First-principles data

a single Rh adatom at an A step (with a square microfacet), with Ru in every second site of its edge, of Rh(111) was studied in r2SCAN+rVV10 (remark: this method missed its lab check on metal adatoms; the slab's magnetism may be an artefact; the added element's arrangement is assumed), where its step-foot adsorption energy, E_ads = E(slab+atom) − E(slab) − E(atom) equals -5.522 eV.
a single Cu adatom at an A-type step on Cu(111) with 50% Si in the edge row, at every other site was studied in RPBE (remark: the same calculation in r2SCAN+rVV10 missed its lab check on metal adatoms; the added element's arrangement is assumed), where its step-foot adsorption energy, E_ads = E(slab+atom) − E(slab) − E(atom) equals -2.867 eV.
Within RPBE, a single Ir adatom at an A-type step on Ir(111) with 50% Ru in the edge row, at every other site (remark: the same calculation in r2SCAN+rVV10 missed its lab check on metal adatoms; the added element's arrangement is assumed) is found to have a step-foot adsorption energy, E_ads = E(slab+atom) − E(slab) − E(atom) of -6.189 eV.